At the r2SCAN level, Li2InAlSeS3 (space group P1, No. 1) (-1.6% biaxial strain in the (001) plane) shows a calculated minimum direct band gap of 3.220 eV.